monoclinic Ag1 Cr1 F6 K1 [P2/m, No. 10]
functional: r²SCAN+U
maximum atomic magnetic moment μ_max: 2.39 μB
saturation magnetization: 0.00 T
energy change from FM to the most stable non-FM ordering: -33 meV per magnetic atom